First-principles data

TiO2 (P42/nmc) | DFT-r2SCAN | wavenumber of the lowest-lying optical phonon at the Brillouin zone centre (negative if imaginary): -73.81 cm⁻¹ | average high-frequency dielectric constant: 7.084 | long-wavelength index of refraction (isotropic average): 2.662 | optical birefringence (extraordinary minus ordinary): -0.426 [experiment: TiO2 (phase not stated): refractive index 2.7 (at 632 nm, 298 K), size of the birefringence 0.287 (single crystal); TiO2 (rutile, P42/mnm): electronic permittivity 7.37 (weighted mean over directions)]
YTlO$_{3}$ (R32), using the YInO$_{3}$ cell parameters | DFT-PBE | wavenumber of the lowest-lying optical phonon at the Brillouin zone centre (negative if imaginary): 104.4 cm⁻¹
1T-PtSe$_{2}$, under biaxial strain of -1% in the (0001) plane | PBE+D3(BJ) | wavenumber of the lowest-lying optical phonon at the Brillouin zone centre (negative if imaginary): 163.0 cm⁻¹
SiGe (P63/mmc), +2.4% uniaxial strain along [11-20] | DFT-PBEsol | wavenumber of the lowest-lying optical phonon at the Brillouin zone centre (negative if imaginary): 57.84 cm⁻¹
hexagonal FeS (P6$_{3}$/mmc), using the FeSe cell parameters | PET-OMat-S (machine-learned potential) | wavenumber of the lowest-lying optical phonon at the Brillouin zone centre (negative if imaginary): -38.84 cm⁻¹
CdMnSSe (Cm) | SevenNet-0 (machine-learned potential) | wavenumber of the lowest-lying optical phonon at the Brillouin zone centre (negative if imaginary): 33.94 cm⁻¹
Sr$_{2}$PbGeO$_{6}$ (P4/mmm) | MACE-MPA-0 (machine-learned potential) | wavenumber of the lowest-lying optical phonon at the Brillouin zone centre (negative if imaginary): -173.6 cm⁻¹
Si$_{3}$C (R3m), uniaxial [0001] strain of -1% | PET-OMAD-S (machine-learned potential) | wavenumber of the lowest-lying optical phonon at the Brillouin zone centre (negative if imaginary): 146.4 cm⁻¹
Al2NP (P3m1) | PET-OMat-S (machine-learned potential) | wavenumber of the lowest-lying optical phonon at the Brillouin zone centre (negative if imaginary): 150.7 cm⁻¹
matlockite-type BaFI, uniaxially strained by -2.25% along [110], zero transverse strain | DFT-r2SCAN | wavenumber of the lowest-lying optical phonon at the Brillouin zone centre (negative if imaginary): 65.60 cm⁻¹ | average high-frequency dielectric constant: 3.519 | long-wavelength index of refraction (isotropic average): 1.876
Sc2BiAlO6 (P-6m2) | SevenNet-l3i5+D3(BJ) (machine-learned potential) | wavenumber of the lowest-lying optical phonon at the Brillouin zone centre (negative if imaginary): -230.5 cm⁻¹
4H-Ge (P6$_{3}$/mmc), under biaxial strain of +0.75% in the (0001) plane | CHGNet 0.3.0 (machine-learned potential) | wavenumber of the lowest-lying optical phonon at the Brillouin zone centre (negative if imaginary): 21.54 cm⁻¹
Se (P3$_{1}$21), under biaxial strain of +1.5% in the (0001) plane | PET-MAD-S 1.6+D3(BJ) (machine-learned potential) (remark: doubtful: it relaxed to a cell whose proportions differ from the given one's by over 8%) | wavenumber of the lowest-lying optical phonon at the Brillouin zone centre (negative if imaginary): 89.75 cm⁻¹
FeCo$_{3}$Ni (R3m) | PET-OMat-S (machine-learned potential) | wavenumber of the lowest-lying optical phonon at the Brillouin zone centre (negative if imaginary): 75.47 cm⁻¹
Co2Ni3Si10 (Immm) | SevenNet-l3i5 (machine-learned potential) | wavenumber of the lowest-lying optical phonon at the Brillouin zone centre (negative if imaginary): 71.59 cm⁻¹
HfTi$_{3}$Nb$_{2}$N$_{6}$ (P3m1) | MACE-MPA-0 (machine-learned potential) | wavenumber of the lowest-lying optical phonon at the Brillouin zone centre (negative if imaginary): 73.82 cm⁻¹